Calculated properties

formula, space group, case, functional, remark, result
orthorhombic CoFe3B4(0 0 1) surface, Amm2, -, r²SCAN, -, surface energy 2.38 J m-2
orthorhombic ZnK2Ge2O6(1 1 0) surface, C222_1, -, r²SCAN, -, surface energy 0.64 J m-2
monoclinic GaSr2Se4, P2_1/c, -, HSE06, -, calculated bandgap energy 1.67 eV
monoclinic Ni4ZnO5(3 1 -2) surface, C2/m, -, r²SCAN, -, valence band maximum below the vacuum level 4.79 eV
hexagonal SnAgLa3S7, P6_3, -, HSE06, -, volume 23.8 Å^3/atom
orthorhombic PtNa2Sb2, Cmmm, -, r2SCAN+rVV10, -, net magnetic moment μ 0.00 μ_B/atom
monoclinic Pd3BaLi9, C2/m, -, r²SCAN, -, mass per unit volume 3.59 g cm⁻³; energy relative to competing phases 18 meV/atom; cohesive energy Ec 2.44 eV atom⁻¹; DOS at the Fermi level 0.34 per eV per atom
monoclinic RuNi3Ge4, Pm, -, r²SCAN, -, volume 13.7 Å^3/atom
V8C7, P4332, interstitial N, r²SCAN, -, interstitial nitrogen binding energy 0.02 eV; V(host + one N atom) − V(host) -0.6 Å^3; change in total magnetic moment of the cell on adding one N atom 0.00 μB
tetragonal ZnFe8(3 1 0) surface, I4/mmm, -, r²SCAN, -, surface energy 2.32 J m-2
monoclinic AuK5Cl4, C2/m, -, r2SCAN+rVV10, -, mass per unit volume 2.83 g cm⁻³; energy relative to competing phases 34 meV/atom; cohesive energy Ec 3.22 eV atom⁻¹
monoclinic Pt4Y3La2, P2_1/c, -, r²SCAN, -, volume 24.6 Å^3/atom
tetragonal InRbTe2, I-42d, -, r²SCAN, -, heat of formation -0.86 eV atom⁻¹
orthorhombic PdNiTe(2 1 0) surface, Pnma, -, r²SCAN, "on (210), with the saddle 0.02 eV below the gas", H2S dissociation barrier starting from the gas-phase molecule at the r2SCAN level 0.00 eV
triclinic Ag4TeSe5, P-1, -, HSE06, -, calculated Eg^dir 1.10 eV
tetragonal Cu2AgSbSe4, I-42m, -, "the study of doping limits (r2SCAN+rVV10, against HSE06's band edges)", -, p-type Fermi-level pinning energy above the valence-band maximum -0.69 eV